At the HSEsol level, Au₃CsS₂ [No. 5] shows a computed bandgap of 3.6 eV.
According to GW (G0W0@r2SCAN), (H₃O)MgF₃·6H₂O [No. 146] has a computed bandgap of 10.3 eV.